According to GFN1-xTB (tight binding), Si<sub>5</sub>CSn<sub>4</sub> [R3m, rhombohedral] has a volume of 22.9 Å³/atom.